First-principles data

crystal  space group  case  theory  remark  result  lab value
Ag2 Cd1 Si1 Te4  I-4  -  HSE06+D3  -  calculated band gap Eg 1.64 eV  -
Sr10Fe10O29  Pmmm  -  r2SCAN+U  -  V/N 11.7 Å3/atom  -
CuHg2AlSe4  I-42m  (110) surface  r2SCAN+rVV10  -  surface formation energy 0.46 J m⁻²  -
O2 V1  C2  (60-1) face  r2SCAN meta-GGA  -  surface formation energy 0.89 J m⁻²  -
Sn2 Te5  R-3m  temperature: 300  Boltzmann equation in r2SCAN+rVV10  without scattering by electrons; metallic, and in good metals electrons carry most of the heat; the lattice part leaves out scattering by electrons, so may be too high  avg. lattice thermal conductivity (LTC) at 300 K with the r2SCAN meta-GGA 0.70 W/m·K  -
MgHg2Te3  Imm2  temperature: 300, mass of: Hg, mass: 112.4  Boltzmann equation in r2SCAN+rVV10, with Hg's mass set to 112.4  -  off-diagonal share of the phonon thermal conductivity at 300 K from r2SCAN Boltzmann transport with one atomic species assigned a different mass 12.00 %; 4-phonon to total scattering rate ratio τ_4ph⁻¹/τ_tot⁻¹ for heat-carrying modes with one element's mass rescaled (phonon BTE, r2SCAN, 300 K) 35.0 %; mean free path Λ50 at which the normalized cumulative κ_lat reaches 0.5 (r²SCAN BTE, one element's mass modified, T = 300 K) 17.9 nm; lattice thermal conductivity along the a axis at 300 K from the Boltzmann transport equation in r2SCAN with the atomic mass of one element changed 0.90 W/m·K; b-axis lattice thermal conductivity at 300 K (BTE, r2SCAN) with the atomic mass of one element changed 0.70 W/m·K; phonon thermal conductivity in the c direction at 300 K from the BTE with r2SCAN force constants and one element assigned a different mass 0.86 W/m·K  -
In1 N2 Sc1  Pmc2_1  -  G0W0@r2SCAN  -  calculated direct–fundamental quasiparticle gap difference (G₀W₀, electron–hole interaction neglected) 0.40 eV  -
In2 S4 Sc1  Imma  -  r2SCAN meta-GGA  -  bulk elastic modulus 63 GPa  -
Mg2 Pt1 Si2  C2/m  (110) face  r2SCAN meta-GGA  -  surface formation energy 1.14 J m⁻²  -
Mg4 N4 Ti1  P-1  -  AMSET without the carriers' screening of phonons (r2SCAN's bands fitted to HSE06's, with spin-orbit coupling)  -  Fröhlich scattering fraction for holes in the impurity-free crystal at 900 K 89 %; AMSET peak σS² along the most favorable axis divided by σS² along the least favorable axis at equal p-type doping and 900 K 1.4; maximum p-type power factor along the best axis at 900 K from AMSET 3.7 μW/(cm K²); AMSET electrical conductivity at 900 K for a hole concentration of 10¹⁹ cm⁻³ 1 S/cm; hole drift mobility μ computed using AMSET at a carrier density of 10¹⁹ cm⁻³ and 900 K 1 cm² V⁻¹ s⁻¹  -
Ca1 Hf3 N4  R-3m  -  r2SCAN meta-GGA  -  bulk elastic modulus 225 GPa  -
Ge2Se3  P21/c  (021) surface  r2SCAN+rVV10  -  surface formation energy 0.34 J m⁻²  -
C1 F1 La2  R-3m  -  r2SCAN meta-GGA  -  shear modulus 43 GPa; Young's modulus (Y) 109 GPa  -
Ge1 Hg2 P4 Si1  I-4  temperature: 300  Boltzmann equation in PBEsol  -  PBEsol-BTE ⟨κ_lat⟩ at 300 K 3.07 W/m·K; lattice thermal conductivity along the least conductive direction at 300 K (BTE, PBEsol) 2.65 W/m·K; PBEsol-BTE phonon thermal conductivity anisotropy factor (maximum/minimum) at T = 300 K 1.23; average fractional linewidth Γ/ω at T = 300 K from the phonon BTE with PBEsol force constants 1.06 %; interband tunnelling share of κ_lat at 300 K (Boltzmann equation, PBEsol functional) 1.77 %  -
NiTiWO6  P42nm  temperature: 300, grain: 50  Boltzmann equation in the hybrid HSE06  -  average phonon linewidth-to-frequency ratio at 300 K from the Boltzmann transport equation with HSE06 2.80 %; proportion of lattice thermal conductivity due to interband phonon tunnelling at 300 K (Boltzmann transport, HSE06) 11.09 %  -
Ge1 Hf1 Se1  P4/nmm  -  r2SCAN meta-GGA  -  D_calc 9.72 g/cm3; decomposition energy (negative if stable) -27 meV atom⁻¹; D(EF) 0.11 per eV per atom  density 9.8 g/cm³ (tetragonal, X-ray density from lattice parameters)
Cu2HgSiSe3S  Cm  -  r2SCAN meta-GGA  -  total (electronic + ionic) dielectric constant 15.5  -
In2SnTe  I-42d  -  HSE06 hybrid DFT  -  calculated band gap Eg 0.34 eV  -
Sr2PtZn3  Fmmm  -  r2SCAN meta-GGA  -  shear modulus 18 GPa; Young's modulus (Y) 48 GPa  -
Cu1 Hg2 In1 S4  I-42m  -  r2SCAN meta-GGA  -  D_calc 6.25 g/cm3; decomposition energy (negative if stable) 15 meV atom⁻¹; cohesive energy (E_coh) 2.80 eV atom⁻¹; D(EF) 0.00 per eV per atom  -
As4 Hg1 Mg1 Sn2  I-4  -  r2SCAN meta-GGA  -  λ (r2SCAN, 0.05 holes/atom) 0.277; logarithmic average frequency of the Eliashberg function α²F(ω) from r2SCAN with 0.05 doped holes per atom 9.2 meV; r2SCAN-based critical temperature for superconductivity in anisotropic theory under p-type doping of 0.05 holes per atom 0.0 K; superconducting Tc at 0.05 holes/atom (r2SCAN) 0.0 K  -
Cs2 O6 S2  P6_3mc  -  G0W0@r2SCAN  -  calculated direct–fundamental quasiparticle gap difference (G₀W₀, electron–hole interaction neglected) 0.00 eV  -
C15 LaMg2  -  (210) face  r2SCAN meta-GGA  -  surface formation energy 0.95 J m⁻²  -
Al1 Ba3 P3  Cmce  -  r2SCAN+rVV10  -  E_form -1.25 eV atom⁻¹  -